| compound | space group | theory | result |
|---|---|---|---|
| BaCaAsI | R3m | r2SCAN+rVV10 | average electron effective mass 0.46 m_0 |
| Y₇Ru₂Se₂ | Imm2, orthorhombic | r²SCAN | ħω_p 1.33 eV; rms electron group velocity at EF 1.85 ×10⁵ m/s; electrical resistivity times electron MFP 56.6 ×10⁻¹⁶ Ω m²; minimum unscreened plasma frequency 1.04 eV; ωp,max 1.48 eV; figure of merit ρλ along the optimal transport axis 47.7 ×10⁻¹⁶ Ω m² |
| Ti₂RhIr | Fm3̄m, cubic | r²SCAN | average volume per atom 15 A^3/atom |
| Rb₃InSb₂ | Ibam, orthorhombic | HSE06 | calculated energy band gap 1.2 eV |